Calculated properties

## CoNiAl3 (space group R3m), -2% biaxial strain in the (0001) plane
EAM (force field) results
energy relative to the unstrained structure: 12.19 meV/atom
mean biaxial stress (tension positive): -7.681 GPa

## Si5C3Ge2 (space group I-4m2), +1.6% biaxial strain in the (001) plane
PBEsol results
remark: doubtful
energy relative to the unstrained structure: 4.022 meV/atom

## ordered Pt2Ge0.25Si0.75 (space group P2/m), (001) plane strained biaxially by -0.5%
PET-OMAD-S (machine-learned potential) results
energy relative to the unstrained structure: 0.697 meV/atom
mean biaxial stress (tension positive): -1.464 GPa

## C3 Hf2 N1 Zr2 (space group R3m), uniaxial strain ε = +3% along [0001]
MACE-MPA-0 (machine-learned potential) results
energy relative to the unstrained structure: 14.97 meV/atom
uniaxial stress (tension positive): 12.39 GPa

## Li2 Nb1 O6 Ta1 (space group R3), (0001) plane strained biaxially by +1.5%
PBE results
energy relative to the unstrained structure: 4.890 meV/atom
mean biaxial stress (tension positive): 4.446 GPa

## ordered Sn0.5Si0.5O2 (space group P2), (100) plane strained biaxially by +1.6%
rigid-ion Morse (force field) results
energy relative to the unstrained structure: 1.380 meV/atom
mean biaxial stress (tension positive): 0.965 GPa

## beta-copper mercury iodide (space group I-42m), (100) plane strained biaxially by -2.4%
MACE-MPA-0 (machine-learned potential) results
energy relative to the unstrained structure: 2.563 meV/atom
mean biaxial stress (tension positive): -0.495 GPa

## As1 In7 P6 (space group Imm2), uniaxial ε_[001] = -1.5%, ε_⊥ = 0
PET-OMat-S (machine-learned potential) results
energy relative to the unstrained structure: 1.545 meV/atom
uniaxial stress (tension positive): -1.245 GPa

## TeSe (space group P3221), +0.8% biaxial strain in the (0001) plane
LDA results
energy relative to the unstrained structure: 0.526 meV/atom
mean biaxial stress (tension positive): 0.378 GPa

## Co1 Fe3 Ni7 Pd1 (space group Pmm2), (001) plane strained biaxially by -0.75%
PET-OMat-S (machine-learned potential) results
energy relative to the unstrained structure: 0.730 meV/atom
mean biaxial stress (tension positive): -1.408 GPa

## In2AlAs2Sb (space group Imm2), +1.5% shear strain between [010] and [001]
PET-OMAD-S (machine-learned potential) results
energy relative to the unstrained structure: 0.672 meV/atom
shear stress component: 0.499 GPa

## orthorhombic Ti3Sn, (010) plane strained biaxially by +1%
MACE-MPA-0 (machine-learned potential) results
energy relative to the unstrained structure: 0.843 meV/atom
mean biaxial stress (tension positive): 0.680 GPa